PET-OMat-S (machine-learned potential) gives SnCdSeTe in #166 a formation energy of -0.36 eV per atom.

LDA+U gives VInSbF6 in P3 (+2% biaxial strain in the (0001) plane) a magnetic moment of 0.33 μB per atom.

r²SCAN predicts that Zn6S3Te2Se in #5 has a formation energy of -0.78 eV per atom.

GGA-PBEsol predicts that HgLiNaSiSe4 in #82 (remark: doubtful) has a static dielectric constant of 11.6.

vdW-DF-cx gives Zr3Lu in #123 a formation energy of 0.07 eV per atom.

GGA-PBEsol gives BiSc4Ag2AsSe4 in #21 a calculated band gap of 1.17 eV.

PET-OMAD-S+D3(BJ) (machine-learned potential) gives ordered K0.5Na0.5ZnSb in #164 a bulk modulus of 32 GPa.

HSE gives WTe2O8 in #164 (remark: doubtful: it includes the strain energy of another functional's geometry) a formation energy of -0.87 eV per atom.

GGA-PBEsol predicts that ordered Ge0.5Si2.5C in #25 has a lowest optical phonon at the zone centre (negative if imaginary) of 83.25 cm⁻¹.

PET-OMat-S (machine-learned potential) predicts that Pd2SrP4 in #139 has a lowest optical phonon at the zone centre (negative if imaginary) of 79.62 cm⁻¹.

r2SCAN+rVV10 gives IrKSe2 in #166 a volume of 22.6 Å³ per atom.

MACE-MPA-0 (machine-learned potential) gives Zr6CO2 in #162 a bulk modulus of 164 GPa.

GGA-PBEsol gives Ir2Fe3Cr3N2 in #69 (remark: doubtful) a volume of 10.6 Å³ per atom.

r²SCAN predicts that ZrSc4O4 in #87 has a density of 4.957 g/cm³, a mean distance to the nearest neighbour of 2.209 Å, a lattice constant a of 7.156 Å, a lattice constant c of 4.383 Å and a mean distance from the O site to its 6 nearest neighbours of 2.237 Å.

HSE gives SnAuHf in #216 a bulk modulus of 121 GPa.

HSE predicts that Cs2TlCl3 in Immm (+1.5% biaxial strain in the (001) plane, other dimensions held) has a calculated smallest direct gap of 5.144 eV, an energy relative to the unstrained cell of 1.773 meV/atom and a mean in-plane stress, positive in tension of 0.451 GPa.